Computed values

At the HSE06 ΔSCF on r2SCAN+rVV10 geometries level, a C atom (in a molecule with no bond to the surface; bonded to 3 H and C) of intact adsorbed BuNH2 on non-crystalline SiO$_{2}$ carrying 4.1 OH per nm² of surface (areal coverage of 0.69 per square nanometer) (remark: its lab check passed, but had no case like this; one small patch, and a learned potential made the glass; the surface is metastable, as it has a lower form) shows a BE(C 1s) relative to E$_{vac}$ of the surface prior to adsorption (single-line experimental calibration) of 289.48 eV. According to r2SCAN with semicore states, an O atom (bonded to 2 In and 1 Ga at 1.85 to 2.09 Å) in low-density a-InGaZnO$_{4}$ model with ρ = 5.53 g·cm⁻³ (no defects, quench #3) (remark: such values missed their lab check; a learned potential made the glass) has a nuclear quadrupole coupling constant C_Q of ¹⁷O of 6.22 MHz. According to r2SCAN+rVV10//rev-vdW-DF2, the reaction Ru(CH3)(CO)* → Ru(CH3)* + CO* on Ru(0001) (remark: this method puts whole depositions too far uphill) has an energy of reaction with all species adsorbed separately of -0.13 eV. According to one-shot HSE06 on r2SCAN+rVV10 orbitals and geometries, the 5-cation-layer brookite TiO$_{2}$(100) slab in vacuum (indexed with a = 9.2 Å, b = 5.4 Å, c = 5.1 Å, no adsorbates) (remark: not checked against measurements; the k-mesh can miss a band edge) has a depth of the valence band maximum below the higher of the two surface vacuum levels of 8.91 eV and an E$_{vac}$ − E$_{VBM}$ at the surface with the lower E$_{vac}$ of 8.75 eV.